DFT results

According to SOGGA, Ta2ZnAl (space group I4/mmm) has a (ρλ)_c of 14.03 10⁻¹⁶ Ω m².
According to DFT (r2SCAN), BaLaRh2Ge2 (space group P4mm) has a (ρλ)_c of 55.64 10⁻¹⁶ Ω m².
According to DFT (r2SCAN), Ba2Zn2SnAs (space group P-6m2) (on the lattice of Ba2Au2SnAs) has a (ρλ)_c of 101.8 10⁻¹⁶ Ω m².
At the DFT (r2SCAN) level, TaNi2P2 (space group P-3m1) shows a (ρλ)_c of 8.558 10⁻¹⁶ Ω m².